DFT results

Q: What does DD-r2SCAN give for a V_{Ga} center in monoclinic Ga₂O₃ (on the Ga site with 4 O neighbours at a mean 1.84 Å, net spin 1 μB at charge 0 and 2 μB at charge -1, in a metastable form at charge 0) (remark: one charge is never the lowest (negative U); may be a broken-symmetry spin state; the host also self-traps holes; from an extrapolated curve; such barriers missed their lab check, and real ones can be far lower)?
A: The height of the crossing point above the initial-state minimum in the configuration coordinate diagram, hole capture at q = -1 is 0.14 eV.

Task: estimate the HISS result for Zn on Si's site next to interstitial H in diamond cubic Si (space group Fd-3m) (net spin 1 μB at charge 0 and 0 μB at charge -1) (remark: from an extrapolated curve; such barriers missed their lab check, and real ones can be far lower).
Answer: classical barrier to electron trapping by the defect in charge state 0, from configuration-coordinate curves 0.73 eV and height of the crossing point above the initial-state minimum in the configuration coordinate diagram, hole capture at q = -1 0.14 eV

Q: What does DFT-r2SCAN give for a Ru_{Al} center in corundum (Al₂O₃) (net spin 1 μB at charge 0 and 0 μB at charge -1) (remark: such barriers missed their lab check, and real ones can be far lower)?
A: The classical barrier to electron trapping by the defect in charge state 0, from configuration-coordinate curves is 1.53 eV, the Marcus-theory energy barrier to electron capture, initial charge 0 is 1.40 eV and the Marcus-theory energy barrier to hole capture, initial charge -1 is 1.65 eV.

Q: What does DD-r2SCAN give for a Zn_{Si} center in low quartz (SiO₂) (net spin 1 μB at charge -1 and 0 μB at charge -2) (remark: the carrier changes its orbital on the way; such barriers missed their lab check, and real ones can be far lower)?
A: The classical barrier to electron trapping by the defect in charge state -1, from configuration-coordinate curves is 2.18 eV, the Marcus-theory energy barrier to electron capture, initial charge -1 is 2.42 eV and the Marcus-theory energy barrier to hole capture, initial charge -2 is 1.80 eV.

Task: estimate the HISS result for a Cu_{Hf} center in monoclinic HfO₂ (space group P2₁/c) (net spin 2 μB at charge -1 and 1 μB at charge -2, in a metastable form at charge -1) (remark: the host also self-traps holes; from an extrapolated curve; such barriers missed their lab check, and real ones can be far lower).
Answer: height of the crossing point above the initial-state minimum in the configuration coordinate diagram, hole capture at q = -2 0.04 eV

Task: estimate the DD-r2SCAN result for Rh on Ga's site in wurtzite GaN (space group P63mc) (net spin 0 μB at charge +2 and 1 μB at charge +1) (remark: from an extrapolated curve; such barriers missed their lab check, and real ones can be far lower).
Answer: classical barrier to electron trapping by the defect in charge state +2, from configuration-coordinate curves 1.64 eV

Task: estimate the DFT-HSE06 result for a Cᵢ center in 4H-SiC (net spin 2 μB at charge 0 and 1 μB at charge -1, in a metastable form at charge -1) (remark: the spin is unsure; such barriers missed their lab check, and real ones can be far lower).
Answer: classical barrier to electron trapping by the defect in charge state 0, from configuration-coordinate curves 0.00 eV and Marcus-theory energy barrier to electron capture, initial charge 0 0.00 eV

Q: What does DFT-HSE06 give for Si on N's site next to a vacancy of N in beta-Si3N4 (space group P63/m) (on the N site with 3 Si neighbours at a mean 1.73 Å and the N site with 3 Si neighbours at a mean 1.74 Å, net spin 0 μB at charge +2 and 1 μB at charge +1, in a metastable form at charge +2) (remark: from an extrapolated curve; such barriers missed their lab check, and real ones can be far lower)?
A: The classical barrier to electron trapping by the defect in charge state +2, from configuration-coordinate curves is 2.21 eV.

Q: What does DD-r2SCAN give for a Cu_{In} center in bixbyite In₂O₃ (on the In site with 6 O neighbours at a mean 2.18 Å, net spin 3 μB at charge +1 and 2 μB at charge 0) (remark: the spin is unsure; the host also self-traps holes; from an extrapolated curve; such barriers missed their lab check, and real ones can be far lower)?
A: The height of the crossing point above the initial-state minimum in the configuration coordinate diagram, hole capture at q = 0 is 0.00 eV and the Marcus-theory energy barrier to hole capture, initial charge 0 is 0.01 eV.

Task: estimate the DFT-r2SCAN result for Be_{Al}–V_{Al} in w-AlN (net spin 1 μB at charge +1 and 0 μB at charge 0, in a metastable form at charge +1) (remark: the same atoms are lower as another defect; may be a broken-symmetry spin state; the spin is unsure; the carrier changes its orbital on the way; from an extrapolated curve; such barriers missed their lab check, and real ones can be far lower).
Answer: height of the crossing point above the initial-state minimum in the configuration coordinate diagram, hole capture at q = 0 0.18 eV and Marcus-theory energy barrier to hole capture, initial charge 0 0.15 eV

Task: estimate the HISS result for a Pt_{Hf} center in HfZrO₄ (hafnium zirconium oxide) (space group Pc) (net spin 0 μB at charge -2 and 1 μB at charge -3, in a metastable form at charge -2) (remark: it has rearranged away from the named sites; one charge is never the lowest (negative U); such barriers missed their lab check, and real ones can be far lower).
Answer: classical barrier to electron trapping by the defect in charge state -2, from configuration-coordinate curves 0.01 eV and Marcus-theory energy barrier to electron capture, initial charge -2 0.01 eV

Q: What does DFT-HSE06 give for a P_{O} center in InGaZnO₄ (indium gallium zinc oxide) (space group P2/m) (with its cations ordered, on the O site with 2 Ga + 2 Zn neighbours at a mean 2.03 Å, net spin 1 μB at charge 0 and 0 μB at charge -1, in a metastable form at charge -1) (remark: one charge is never the lowest (negative U); such barriers missed their lab check, and real ones can be far lower)?
A: The classical barrier to electron trapping by the defect in charge state 0, from configuration-coordinate curves is 0.06 eV, the Marcus-theory energy barrier to electron capture, initial charge 0 is 0.06 eV, the height of the crossing point above the initial-state minimum in the configuration coordinate diagram, hole capture at q = -1 is 0.94 eV and the Marcus-theory energy barrier to hole capture, initial charge -1 is 0.63 eV.

Task: estimate the DFT-HSE06 result for Os on Zr's site in monoclinic ZrO2 (space group P21/c) (net spin 2 μB at charge 0 and 1 μB at charge -1) (remark: such barriers missed their lab check, and real ones can be far lower).
Answer: classical barrier to electron trapping by the defect in charge state 0, from configuration-coordinate curves 0.26 eV and Marcus-theory energy barrier to electron capture, initial charge 0 0.24 eV

Q: What does DFT-r2SCAN give for a V_{O} center in HfSiO₄ (space group I4₁/amd) (net spin 1 μB at charge +1 and 0 μB at charge 0) (remark: one charge is never the lowest (negative U); such barriers missed their lab check, and real ones can be far lower)?
A: The classical barrier to electron trapping by the defect in charge state +1, from configuration-coordinate curves is 1.15 eV, the Marcus-theory energy barrier to electron capture, initial charge +1 is 0.99 eV, the height of the crossing point above the initial-state minimum in the configuration coordinate diagram, hole capture at q = 0 is 0.17 eV and the Marcus-theory energy barrier to hole capture, initial charge 0 is 0.14 eV.